DFT results

1. ZnSnO2 in P4mm: r²SCAN+D3(BJ) theoretical band gap E_g 1.85 eV